## monoclinic HfO2 (space group #14), nearest-neighbor V_O–W_Hf pair, charge 0, spin 1, on the O site with 4 Hf at a mean 2.20 Å, about C1 symmetry, nucleus: W with 6 O at 2.06 to 2.19 Å, part of the defect and with the most spin
HSE06 results
remark: transition-metal guests' couplings missed their lab check; the orbital term is left out, and may be large; the isotropic part lacks core polarization; in a test radical the isotropic part was over 25% off the all-electron value
b(¹⁸³W) (hyperfine tensor with A∥ = a + 2b): 8.40 MHz

## ordered Hf0.5Zr0.5O2 (space group #7), nearest-neighbor W_Hf–Sr_Hf pair, polar orthorhombic phase, Hf and Zr in alternate (001) planes, charge +1, spin 1/2, about C1 symmetry, nucleus: W with 7 O at 1.77 to 2.30 Å, part of the defect, 3.77 Å from the atom with the most spin
HSE06 results
remark: transition-metal guests' couplings missed their lab check; this charge is never the stable one; the isotropic part lacks core polarization; in a test radical the isotropic part was over 25% off the all-electron value
b(¹⁸³W) (hyperfine tensor with A∥ = a + 2b): 0.04 MHz